Within HSE, ordered Cd0.5Zn0.5Se0.5S0.5 (10-12) (P3m1) (terminated by a half-occupied layer of Cd over Se, from the bulk band edges) is found to have an ionization energy of 6.28 eV.
KDy(CO3)2 (001) (C2/c) (terminated by O over O and O, from the bulk band edges) was studied in r²SCAN (remark: 4f levels left out), where its electron affinity equals 1.99 eV.
Pr2Pd2In (110) (P4/mbm) (terminated by Pr over 2 In) was studied in r²SCAN, where its work function equals 3.16 eV.
BaSi7P10 (01-1) (P1) (terminated by P over Si and P, from the bulk band edges) was studied in r²SCAN, where its ionization energy equals 4.89 eV.
Within r2SCAN+rVV10, NaAs4O6Br (Pnma) is found to have an exfoliation energy of 30.7 meV/Å², an exfoliation energy of 54 meV/atom, a layer ionisation energy of 6.69 eV and a layer electron affinity of 2.91 eV.
Antisite S on the Zn sublattice in 15R-ZnS (3a (0, 0, 0)) was studied in r2SCAN with HSE06 band edges, where its unpaired electrons (charge +2) equals 0.00, its unpaired electrons (charge +1) equals 1, its unpaired electrons (charge 0) equals 0.00, its unpaired electrons (charge -1) equals 1 and its unpaired electrons (charge -2) equals 0.00.
Within r²SCAN, Zn4B6O13 (110) (I-43m) (terminated by a half-occupied layer of Zn over 2 O, from the bulk band edges) is found to have an electron affinity of 3.02 eV.
SrNiSn3 (100) (I4mm) (terminated by SrNiSn3 over SrNiSn3) was studied in r²SCAN, where its tensile surface stress averaged over directions equals 1.6 N/m.
CaCu5-type NdPt5 (10-10) (terminated by a half-occupied layer of Pt over NdPt) was studied in r²SCAN, where its work function equals 4.37 eV.
Within r2SCAN with HSE06 band edges, the S vacancy in ErCuS2 (Pnma) (Wyckoff 4c, x = 0.3, y = 0.25, z = 0.26, in the chemical potential limit that most favors the defect) (remark: further charges may be stable) is found to have a formation energy with Fermi level at valence band top (charge +2) of 0.77 eV, a formation energy with Fermi level at valence band top (charge +1) of 2.18 eV, a formation energy with Fermi level at valence band top (charge 0) of 3.30 eV, a formation energy with Fermi level at valence band top (charge -1) of 6.08 eV and a formation energy with Fermi level at valence band top (charge -2) of 9.09 eV.
Within HSE, EuAl3(BO3)4 (001) (C2) (terminated by O over O and B, from the bulk band edges) is found to have an ionization energy of 8.06 eV.
A defect pair of the W vacancy and substitutional Nb on the W site in 2H-WS2 was studied in HSE (remark: shallow levels aren't counted), where its highest stable charge equals -1 e.